DFT results

With rev-vdW-DF2, we obtain for N2(ads) on clean W(110) (associative (non-dissociative) adsorption at 0.88 nm⁻²) a shortest bond from adsorbate N to surface W of 2.06 Å.